Computed values

Calculations on the etch step (*O)SiF3 + H(g) → *O• + SiHF3(g) (H• breaking the last Si-O back bond, from the Si side; once the site has reacted with 1 HF) on F-terminated α-quartz SiO2(0001) (9.7 F/nm²) (cell area 1.44 nm²) with HSE06-D3(BJ)//r2SCAN+rVV10 with a CCSD(T) cluster correction (remark: this method missed its lab check on barriers; a lower path may exist; its electronic state is in doubt; semilocal DFT tends to lower or remove radicals' barriers) yield an energy barrier from the adsorbed reactants to the transition state of 2.81 eV, a transition-state energy minus the sum of the isolated reactant energies of 2.81 eV and an E(TS) − E(adsorbed products) of 1.00 eV.